otherwise clean GaSb(110) surface, reaction H2(g) + CH3* → H* + CH4(g) (exchange with a surface group; the molecule's H atom bonds to the surface group's C atom, and the rest of the molecule stays on the surface) at a surface Ga atom, H on an adjacent Sb, 1.58 nm² surface cell
functional: r2SCAN+rVV10
zero-point correction to the activation barrier (from the adsorbed state): 0.01 eV
zero-point correction to the transition-state energy (relative to the separated reactants): 0.05 eV
zero-point correction to the adsorption energy before reaction: 0.04 eV
zero-point correction to the reaction energy (from the separated reactants to the separated products): 0.15 eV